| Compound | Case | Functional | Remark | Areal density of Al(film)–Pt(electrode) contacts [per nm²] | Smallest interatomic separation between film-side Al and electrode-side Pt [Å] | Average Al(film)–Pt(electrode) contact distance [Å] | Areal density of Sc(film)–Pt(electrode) contacts [per nm²] | Smallest interatomic separation between film-side Sc and electrode-side Pt [Å] | Average Sc(film)–Pt(electrode) contact distance [Å] |
|---|---|---|---|---|---|---|---|---|---|
| short-circuited Mo(110)/wurtzite Al$_{0.67}$Sc$_{0.33}$N(0001)/Mo(110) capacitor | 8 cation planes thick, ordered alloy with zigzag chains of the rarer cation, bcc Mo strained to fit the film, abrupt single-domain model, with Pt in place of the metal of the electrode's first plane at its top interface, polarized toward the top interface, at the interface that the polarization points toward | r2SCAN+rVV10 | not checked against measurements; an electrode reconstructed | 10.9 | 2.52 | 2.69 | 10.9 | 2.70 | 2.98 |